Computed values

- W2B3 [Imm2]: r²SCAN lowest optical phonon at the zone centre (negative if imaginary) 146.2 cm⁻¹
- rhombohedral Ca2Pd3Al [R-3m]: AM05 computed band gap 0.00 eV
- rhombohedral ordered Sc0.75Al0.25N [R-3m], (0001) biaxial strain, ε = +2%: PBEsol lattice constant a 3.159 Å, lattice constant c 29.91 Å, density 4.200 g/cm³, mean distance to the nearest neighbour 2.198 Å, shortest distance from Sc to its first shell of neighbours 2.229 Å, longest distance from Sc to its first shell of neighbours 2.235 Å
- orthorhombic AlBiO4 [Cmmm]: r²SCAN shear modulus (Hill average) 101.6 GPa, Young's modulus (Hill average) 259.8 GPa, Poisson's ratio (Hill average) 0.278, longitudinal speed of sound in a polycrystal 6.674 km/s, transverse speed of sound in a polycrystal 3.701 km/s
- rhombohedral InAlS3 [R3m], (0001) biaxial strain, ε = +1.5%: M08-SO computed band gap 4.97 eV
- monoclinic Bi2Te2O7 [C2/m], -1% strain applied along the [100] axis: r²SCAN energy relative to the unstrained cell 0.506 meV/atom, uniaxial stress, positive in tension -0.947 GPa
- tetragonal Au2CuVTe4 [P-42m]: PET-MAD-S 1.6 (machine-learned potential) formation energy -0.24 eV/atom
- Rb2HCl [P4/mmm]: PBEsol transverse speed of sound in a polycrystal 1.781 km/s, elastic Debye temperature 185.4 K
- orthorhombic PbAl2SnO6 [Amm2]: LAK (remark: doubtful: it includes the strain energy of another functional's geometry) formation energy -2.35 eV/atom
- Cd5OS4 [I-4m2]: LDA electron effective mass 0.08 m_e
- rhombohedral CdSn2As2 [R-3m]: PBEsol lowest optical phonon at the zone centre (negative if imaginary) 64.24 cm⁻¹
- rhombohedral NiSnF6 [R-3], external pressure of 5 GPa: r²SCAN+rVV10 magnetic moment 0.25 μB/atom
- trigonal FrK2F3 [P-3m1], -1.2% strain applied along the [0001] axis: SG4 static dielectric constant 8.5
- tetragonal Zr3ZnAl2 [P4/mmm]: optPBE-vdW formation energy -0.39 eV/atom
- monoclinic MgZnHgCl6 [Cm]: LDA+U computed band gap 2.50 eV
- tetragonal AgCa2GaTe4 [I-42m]: HSE06 volume 37.6 Å³/atom